DFT results

formula & symmetry & system & theory & remark & result \\
\hline
α-Zn3P2 & P42/nmc & +1.6% biaxial strain in the (001) plane & PBE & doubtful: the gap is so narrow that the bands may be inverted & hole effective mass m$_h$* harmonically averaged over directions 0.220 m₀ \\
tetragonal Sn$_2$LaNaO$_6$ & P4/mmm & - & PBEsol & - & ΔE$_f$ -2.19 eV/atom \\
Sc3RuIr2P3 & Amm2 & -2% biaxial strain in the (010) plane & rVV10 & - & calculated band-gap energy 0.00 eV \\
hexagonal VInC$_2$ & P6$_3$mc & - & PET-OMat-S+D3(BJ) (machine-learned potential) & - & elastic constant C$_{44}$ 23.26 GPa; isotropic Poisson ratio (VRH) 0.383; polycrystalline longitudinal sound velocity 5.939 km s⁻¹; shear sound speed (polycrystalline) 2.584 km s⁻¹; Debye characteristic temperature from elastic data 362.3 K \\